First-principles data

Ba2WMoO8 [I-4], at 300 K / DFT (r2SCAN) / phonon frequency at 50% of cumulative κ_lat (grain size 100 nm): 50 cm⁻¹ / phonon frequency at 90% of cumulative κ_lat (grain size 100 nm): 188 cm⁻¹
Ba3SrMg2Te2O12 [R3m] / DFT (r2SCAN) / averaged LO-phonon energy ELO: 57 meV
CaZn2TeO6 [R3] / DFT (r2SCAN) / εs: 15.6
Ba2AlTaO6 [Fm-3m] / DFT (r2SCAN) / rms atomic displacement of barium per Cartesian direction at 298 K: 0.065 Å / rms atomic displacement of aluminum per Cartesian direction at 298 K: 0.064 Å / rms atomic displacement of tantalum per Cartesian direction at 298 K: 0.050 Å / rms atomic displacement of oxygen per Cartesian direction at 298 K: 0.070 Å
LuN [Fm-3m], electrons / r²SCAN + SOC (remark: The undoped crystal's own electrons and holes change the coefficient by 10 μV/K or more up to 10¹⁸ per cm³ at 300 K, up to 10¹⁹ at 600 K and up to 10²⁰ at 900 K, and the second set's often at heavier doping and lower temperature too. Those values hang on the gap, and on giving electrons and holes the same relaxation time. r2SCAN usually makes a gap too narrow) / Seebeck coefficient at 600 K and a carrier concentration of 1e+18 cm⁻³: -121 μV/K / Seebeck coefficient at 600 K and a carrier concentration of 1e+19 cm⁻³: -184 μV/K / Seebeck coefficient at 600 K and a carrier concentration of 1e+20 cm⁻³: -128 μV/K
GdBiO4 [C2/c], temperature: 600 K / DFT (r2SCAN) / lattice thermal conductivity along the a axis within a single 100 nm grain: 2.4 W/mK / κL along b in a single 100 nm grain: 1.6 W/mK / intragranular κ_lat along the c axis (grain size 100 nm): 2.2 W/mK
SnGe4O9 [C2], valence-band holes / r²SCAN + SOC / Seebeck coefficient at room temperature and a carrier concentration of 1e+18 cm⁻³: 738 μV/K / Seebeck coefficient at room temperature and a carrier concentration of 1e+19 cm⁻³: 540 μV/K / Seebeck coefficient at room temperature and a carrier concentration of 1e+20 cm⁻³: 343 μV/K / Seebeck coefficient at room temperature and a carrier concentration of 1e+21 cm⁻³: 154 μV/K
CaSeO4·2H2O [C2/c], holes / r²SCAN + SOC (remark: The holes are so heavy that they may hop rather than move in bands, which the calculation assumes) / Seebeck coefficient at 600 K and a carrier concentration of 1e+18 cm⁻³: 832 μV/K / Seebeck coefficient at 600 K and a carrier concentration of 1e+19 cm⁻³: 634 μV/K / Seebeck coefficient at 600 K and a carrier concentration of 1e+20 cm⁻³: 436 μV/K / Seebeck coefficient at 600 K and a carrier concentration of 1e+21 cm⁻³: 237 μV/K